Simulation summary

formula & space group & system & functional & remark & result \\
\hline
densified vitreous SiO$_{2}$ & - & one He atom, most stable site in a single supercell, center 2.64 Å from the nearest unperturbed host atom, shortest guest–host distance d(He–O) = 2.68 Å & rev-vdW-DF2 on r2SCAN+rVV10 geometries & not checked against measurements; the glass is a bond-switching model & solution energy (from the free gas, negative if bound) 0.02 eV \\
one excess Ru atom in organosilicate low-k dielectric (SiCOH) with 1/4 of bridges as CH$_{2}$ & - & charge q = +2, E$_{F}$ − E$_{VBM}$ = E$_{g}$/2, mean of the per-cell minimum-energy sites & DD-PBE0 on r2SCAN geometries & not checked against measurements; the glass is a bond-switching model & solution energy (against a free Ru atom) 0.95 eV \\
cubic NiAl & Pm$\bar{3}$m, no. 221 & W replacing Ni & PBEsol on r2SCAN geometries & not checked against measurements & solution energy (against bulk W and bulk Ni) 2.69 eV \\
tetragonal Ti$_{2}$N & P4$_{2}$/mnm, no. 136 & Al replacing Ti & optB86b-vdW on r2SCAN geometries & not checked against measurements & solution energy (against bulk Al and bulk Ti) 1.85 eV \\
interstitial metal atom, Mg, in a-SiN:H with hydrogen concentration of 20 at.% & - & charge q = +2, E$_{F}$ − E$_{VBM}$ = E$_{g}$/2, mean of the per-cell minimum-energy sites & r2SCAN+rVV10 on r2SCAN geometries & not checked against measurements; the glass is a bond-switching model; the guest binds to a flaw of the glass in some cells & solution energy (against bulk Mg) 0.09 eV; solution energy (against a free Mg atom) -1.73 eV \\
WC & P-6m2 & interstitial Li & optB86b-vdW on r2SCAN geometries & not checked against measurements & solution energy (against bulk Li) 2.55 eV \\
amorphous fluorinated silicon oxide (SiOF) with 7 at.% fluorine (simulation cell Si$_{36}$F$_{8}$O$_{68}$) & - & one NH3 molecule, most stable site in a single supercell, center 2.32 Å from the nearest unperturbed host atom, shortest guest–host distance d(H–F) = 2.00 Å & r2SCAN on r2SCAN+rVV10 geometries & not checked against measurements; the glass is a bond-switching model & solution energy (from the free gas, negative if bound) -0.39 eV \\
tetragonal MoSi$_{2}$ & I4/mmm, no. 139 & Ag replacing Si & optB86b-vdW on r2SCAN geometries & not checked against measurements; may not be converged with the cell's size & solution energy (against bulk Ag and bulk Si) 2.68 eV \\
RuTi & Pm-3m & Cu on Ti's site, rich limits set by the pure elements or spontaneous vacancies, ignoring other compounds & r²SCAN & not checked against measurements; may not be converged with the cell's size & solution energy (Ru-rich, Cu from bulk Cu) 0.31 eV; solution energy (Ti-rich, Cu from bulk Cu) 2.01 eV \\
Cu_i in amorphous Zr$_{2}$Al$_{2}$O$_{7}$ & - & charge q = +1, E$_{F}$ − E$_{VBM}$ = E$_{g}$/2, mean of the per-cell minimum-energy sites & r²SCAN & not checked against measurements; a learned potential made the glass; the glass settled further in some cells & solution energy (against bulk Cu) 1.12 eV; solution energy (against a free Cu atom) -2.78 eV \\
cubic ZrN & Fm$\bar{3}$m, no. 225 & Sn at an interstitial site & optB86b-vdW on r2SCAN geometries & not checked against measurements; it pushes an atom of N off its site & solution energy (against bulk Sn) 12.17 eV \\
amorphous-phase AlN & - & one H2O molecule, most stable site in a single supercell, center 2.11 Å from the nearest unperturbed host atom, shortest guest–host distance d(H–N) = 1.39 Å & r2SCAN+rVV10 & not checked against measurements; a learned potential made the glass; for the intact gas, which may also react with the glass & solution energy (from the free gas, negative if bound) 0.69 eV; zero-point correction to the solution energy 0.06 eV \\
strontium interstitial in methylated silica glass (SiCOH) with two methyls per three silicon atoms & - & charge state 0, ground-state site in each structural model, averaged over models & r²SCAN & not checked against measurements; the glass is a bond-switching model & solution energy (against bulk Sr) -0.07 eV; solution energy (against a free Sr atom) -1.90 eV \\
hydrogenated amorphous Si network (H$_{12}$Si$_{108}$) in which 10% of the atoms are H & - & one NO molecule, most stable site in a single supercell, center 2.53 Å from the nearest unperturbed host atom, shortest guest–host distance d(N–Si) = 2.02 Å & PBE0-D3(BJ) on r2SCAN+rVV10 geometries & not checked against measurements; a learned potential made the glass; the search can miss sites where the gas takes an electron or reacts; for the intact gas, which may also react with the glass; the gas is partly an ion, which semilocal DFT favours & solution energy (from the free gas, negative if bound) 0.11 eV \\
non-crystalline silicon oxycarbide containing 9 atom % C but no H (simulation cell Si$_{42}$C$_{10}$O$_{64}$) & - & one HF molecule, most stable site in a single supercell, center 2.62 Å from the nearest unperturbed host atom, shortest guest–host distance d(H–O) = 1.69 Å & r2SCAN+rVV10 & not checked against measurements; the glass is a bond-switching model; for the intact gas, which may also react with the glass & solution energy (from the free gas, negative if bound) -0.59 eV; zero-point correction to the solution energy 0.08 eV \\
cubic Ni & Fm$\bar{3}$m, no. 225 & H at an interstitial site, FM order, global-minimum site, CN(H–Ni) = 6, H$_{2}$(g) reference & RPBE & - & solution energy (without zero-point energy) 0.24 eV; solution energy (with zero-point energy) 0.25 eV \\
a-C:H with a hydrogen content of 36 at.% (simulation cell C$_{96}$H$_{54}$) & - & one Ne atom, most stable site in a single supercell, center 2.69 Å from the nearest unperturbed host atom, shortest guest–host distance d(Ne–H) = 2.70 Å & rev-vdW-DF2 on r2SCAN+rVV10 geometries & not checked against measurements; the glass is a bond-switching model & solution energy (from the free gas, negative if bound) -0.12 eV \\
amorphous-phase Al$_{2}$O$_{3}$ & - & one H2O molecule, most stable site in a single supercell, center 2.1 Å from the nearest unperturbed host atom, shortest guest–host distance d(H–O) = 1.37 Å & rev-vdW-DF2 on r2SCAN+rVV10 geometries & not checked against measurements; a learned potential made the glass; for the intact gas, which may also react with the glass & solution energy (from the free gas, negative if bound) -0.49 eV \\
organosilicate glass (SiCOH) with 25% of its bridges as Si-CH$_{2}$-Si (Si$_{32}$C$_{16}$O$_{48}$H$_{32}$ model) & - & one Cl2 molecule, most stable site in a single supercell, center 2.85 Å from the nearest unperturbed host atom, shortest guest–host distance d(Cl–H) = 2.42 Å & r2SCAN on r2SCAN+rVV10 geometries & not checked against measurements; the glass is a bond-switching model; for the intact gas, which may also react with the glass & solution energy (from the free gas, negative if bound) -0.20 eV \\
cubic Cu & Fm$\bar{3}$m, no. 225 & O at an interstitial site, most stable position, O coordination: 6 Cu, O source: O$_{2}$(g) & r2SCAN+rVV10 on rescaled r2SCAN geometries & the same calculation in r2SCAN missed its lab check on heats of solution & solution energy (without zero-point energy) 0.05 eV; solution energy (with zero-point energy from r2SCAN) 0.07 eV \\
one excess Zn atom in organosilicate low-k dielectric (SiCOH) with 1/4 of bridges as CH$_{2}$ & - & charge state 0, ground-state site in each structural model, averaged over models & DD-PBE0 on r2SCAN geometries & not checked against measurements; the glass is a bond-switching model & solution energy (against a free Zn atom) 0.05 eV \\
phosphosilicate glass (PSG) with P:Si = 1:8 (Si$_{32}$P$_{4}$O$_{74}$ model) & - & one H2O molecule, most stable site in a single supercell, center 1.96 Å from the nearest unperturbed host atom, shortest guest–host distance d(H–O) = 1.63 Å & rev-vdW-DF2 on r2SCAN+rVV10 geometries & not checked against measurements; the glass is a bond-switching model & solution energy (from the free gas, negative if bound) -0.50 eV \\
tetragonal TiAl$_{3}$ & I4/mmm, no. 139 & Ta replacing Ti & optB86b-vdW on r2SCAN geometries & not checked against measurements & solution energy (against bulk Ta and bulk Ti) 0.26 eV \\
an extra Mg atom in organosilicate glass (SiCOH) with CH2 as a quarter of its bridges & - & charge +2, Fermi level at mid-gap, mean over cells' lowest sites & HSE06 on r2SCAN geometries & not checked against measurements; the glass is a bond-switching model & solution energy (against a free Mg atom) -0.60 eV \\